Simulation summary

Calculations on gaseous Ni(NH3) (name: amminenickel) with binary-encounter-Bethe (BEB) theory on Hartree-Fock orbitals with an ωB97M-V threshold (remark: not checked against measurements; its ionization threshold is unsure; Hartree-Fock's electronic state may differ from DFT's; a ground state's spin is unsure; spin-contaminated) yield a total electron-impact ionization cross section at 8 eV of 1.22 Å², a total electron-impact ionization cross section at 10 eV of 2.00 Å², a total electron-impact ionization cross section at 12 eV of 2.65 Å², a total electron-impact ionization cross section at 15 eV of 3.49 Å², a total electron-impact ionization cross section at 20 eV of 4.59 Å² and a total electron-impact ionization cross section at 30 eV of 6.10 Å². Calculations on the reaction Ru(CH3NC(CH3)NCH2)(Me-amd)(CO)2* → Ru(Me-amd)(CO)2* + CH3NC(CH3)NCH2* on Ru(10-15) (Me-amd: N,N'-dimethylacetamidinate) with RPBE//rev-vdW-DF2 (remark: further bonds break past the saddle) yield an activation barrier from the adsorbed reactant of 0.17 eV.